First-principles data

With r²SCAN, we obtain for ordered ScSb0.75P0.25 (No. 65) a Bader volume averaged over Sc sites of 11.9 Å^3, a Bader volume averaged over Sb sites of 37.0 Å^3 and a Bader volume averaged over P sites of 31.1 Å^3. With r²SCAN, we obtain for BeLi4Cl6 (No. 9) a Bader volume averaged over Li sites of 3.8 Å^3, a Bader volume averaged over Be sites of 1.8 Å^3 and a Bader volume averaged over Cl sites of 34.3 Å^3. With r²SCAN, we obtain for In2MgBa3 (No. 123) a Bader volume averaged over Ba sites of 32.9 Å^3, a Bader volume averaged over Mg sites of 46.2 Å^3 and a Bader volume averaged over In sites of 47.0 Å^3. Calculations on MgNi2Ga (Fm-3m) with r²SCAN yield a Bader volume averaged over Mg sites of 4.9 Å^3, a Bader volume averaged over Ni sites of 15.3 Å^3 and a Bader volume averaged over Ga sites of 14.5 Å^3. Calculations on SnTl8O6 (No. 148) with r2SCAN+rVV10 yield a Bader volume averaged over Tl sites of 27.0 Å^3, a Bader volume averaged over Sn sites of 10.3 Å^3 and a Bader volume averaged over O sites of 13.4 Å^3. Calculations on Nb2TaC3 (No. 12) with r²SCAN yield a Bader volume averaged over Ta sites of 10.7 Å^3, a Bader volume averaged over Nb sites of 10.8 Å^3 and a Bader volume averaged over C sites of 11.6 Å^3. Calculations on GdKCs2I6 (No. 225) with r2SCAN+rVV10 yield a Bader volume averaged over Cs sites of 47.9 Å^3, a Bader volume averaged over K sites of 19.8 Å^3, a Bader volume averaged over Gd sites of 17.8 Å^3 and a Bader volume averaged over I sites of 58.7 Å^3. Calculations on MnV4S8 (C2/m) with r²SCAN yield a Bader volume averaged over Mn sites of 10.9 Å^3, a Bader volume averaged over V sites of 9.0 Å^3 and a Bader volume averaged over S sites of 23.1 Å^3. With r²SCAN, we obtain for Pt2Pd5Mg (No. 55) a Bader volume averaged over Mg sites of 5.1 Å^3, a Bader volume averaged over Pd sites of 15.6 Å^3 and a Bader volume averaged over Pt sites of 18.6 Å^3. With r²SCAN, we obtain for Sn3IrBa (No. 107) a Bader volume averaged over Ba sites of 26.7 Å^3, a Bader volume averaged over Ir sites of 27.6 Å^3 and a Bader volume averaged over Sn sites of 26.4 Å^3. Calculations on PbCdAs2O7 (P-1) with r²SCAN yield a Bader volume averaged over Pb sites of 21.5 Å^3, a Bader volume averaged over Cd sites of 14.4 Å^3, a Bader volume averaged over As sites of 7.7 Å^3 and a Bader volume averaged over O sites of 14.6 Å^3. Calculations on InLa2Sb4 (No. 115) with r2SCAN+rVV10 yield a Bader volume averaged over La sites of 23.8 Å^3, a Bader volume averaged over In sites of 26.2 Å^3 and a Bader volume averaged over Sb sites of 35.3 Å^3. Calculations on Au2AgCuPd4 (No. 123) with r²SCAN yield a Bader volume averaged over Pd sites of 15.5 Å^3, a Bader volume averaged over Cu sites of 11.4 Å^3, a Bader volume averaged over Ag sites of 14.8 Å^3 and a Bader volume averaged over Au sites of 17.6 Å^3. Calculations on C6H16Cu2N2O12 (No. 2) with r2SCAN+rVV10 yield a Bader volume averaged over N sites of 12.0 Å^3, a Bader volume averaged over H sites of 2.9 Å^3, a Bader volume averaged over Cu sites of 10.4 Å^3, a Bader volume averaged over C sites of 5.9 Å^3 and a Bader volume averaged over O sites of 16.8 Å^3. With r²SCAN, we obtain for Ag2Sc2GeO6 (C2/m) a Bader volume averaged over Ag sites of 23.7 Å^3, a Bader volume averaged over Sc sites of 8.5 Å^3, a Bader volume averaged over Ge sites of 6.3 Å^3 and a Bader volume averaged over O sites of 13.9 Å^3. With r²SCAN, we obtain for BaAgInGe2 (I-4m2) a Bader volume averaged over Ba sites of 26.9 Å^3, a Bader volume averaged over Ag sites of 22.9 Å^3, a Bader volume averaged over In sites of 23.4 Å^3 and a Bader volume averaged over Ge sites of 24.9 Å^3. With r²SCAN, we obtain for Ba12MgAg5 (Immm) a Bader volume averaged over Ba sites of 42.1 Å^3, a Bader volume averaged over Mg sites of 70.0 Å^3 and a Bader volume averaged over Ag sites of 45.9 Å^3. Calculations on GaRuCoGe (No. 216) with r²SCAN yield a Bader volume averaged over Co sites of 11.4 Å^3, a Bader volume averaged over Ru sites of 16.0 Å^3, a Bader volume averaged over Ga sites of 11.0 Å^3 and a Bader volume averaged over Ge sites of 12.8 Å^3. Calculations on AlTi4C2Sb (No. 187) with r²SCAN yield a Bader volume averaged over Ti sites of 9.9 Å^3, a Bader volume averaged over Al sites of 23.3 Å^3, a Bader volume averaged over C sites of 13.6 Å^3 and a Bader volume averaged over Sb sites of 25.0 Å^3. With r²SCAN, we obtain for GaY5S5 (No. 12) a Bader volume averaged over Y sites of 15.3 Å^3, a Bader volume averaged over Ga sites of 32.6 Å^3 and a Bader volume averaged over S sites of 31.2 Å^3. With r²SCAN, we obtain for Al2Au4ScLa (No. 166) a Bader volume averaged over La sites of 21.8 Å^3, a Bader volume averaged over Sc sites of 10.1 Å^3, a Bader volume averaged over Au sites of 27.1 Å^3 and a Bader volume averaged over Al sites of 10.1 Å^3. With r²SCAN, we obtain for PdSr2Si2 (No. 12) a Bader volume averaged over Sr sites of 20.2 Å^3, a Bader volume averaged over Pd sites of 27.3 Å^3 and a Bader volume averaged over Si sites of 28.9 Å^3. With r²SCAN, we obtain for ZnIrNi2 (No. 65) a Bader volume averaged over Ni sites of 10.7 Å^3, a Bader volume averaged over Ir sites of 16.3 Å^3 and a Bader volume averaged over Zn sites of 10.6 Å^3. Calculations on Ba2MgAg4In3 (P-4m2) with r²SCAN yield a Bader volume averaged over Ba sites of 28.9 Å^3, a Bader volume averaged over Mg sites of 10.4 Å^3, a Bader volume averaged over Ag sites of 29.5 Å^3 and a Bader volume averaged over In sites of 27.6 Å^3. With r²SCAN, we obtain for Ga16Pt7Ti6 (No. 225) a Bader volume averaged over Ti sites of 12.3 Å^3, a Bader volume averaged over Pt sites of 22.4 Å^3 and a Bader volume averaged over Ga sites of 14.2 Å^3. Calculations on Ti5NbSb2 (P-4m2) with r²SCAN yield a Bader volume averaged over Ti sites of 13.5 Å^3, a Bader volume averaged over Nb sites of 20.7 Å^3 and a Bader volume averaged over Sb sites of 27.8 Å^3. With r²SCAN, we obtain for CoTa2Ti2 (No. 139) a Bader volume averaged over Ti sites of 11.0 Å^3, a Bader volume averaged over Ta sites of 19.8 Å^3 and a Bader volume averaged over Co sites of 18.2 Å^3. Calculations on LaBaKBr6 (No. 163) with r2SCAN+rVV10 yield a Bader volume averaged over K sites of 21.6 Å^3, a Bader volume averaged over Ba sites of 29.2 Å^3, a Bader volume averaged over La sites of 21.7 Å^3 and a Bader volume averaged over Br sites of 46.1 Å^3. With r2SCAN+rVV10, we obtain for InRb2Sb2 (No. 12) a Bader volume averaged over Rb sites of 30.2 Å^3, a Bader volume averaged over In sites of 29.0 Å^3 and a Bader volume averaged over Sb sites of 47.8 Å^3. Calculations on Ag2SrGeSe4 (No. 31) with r2SCAN+rVV10 yield a Bader volume averaged over Ag sites of 23.6 Å^3, a Bader volume averaged over Sr sites of 21.5 Å^3, a Bader volume averaged over Ge sites of 15.2 Å^3 and a Bader volume averaged over Se sites of 32.8 Å^3. With r²SCAN, we obtain for Ir4RhTi5 (No. 123) a Bader volume averaged over Ti sites of 9.0 Å^3, a Bader volume averaged over Rh sites of 19.6 Å^3 and a Bader volume averaged over Ir sites of 20.9 Å^3. Calculations on Ag2BrClF (No. 12) with r2SCAN+rVV10 yield a Bader volume averaged over Ag sites of 17.5 Å^3, a Bader volume averaged over Br sites of 30.3 Å^3, a Bader volume averaged over Cl sites of 28.3 Å^3 and a Bader volume averaged over F sites of 13.2 Å^3.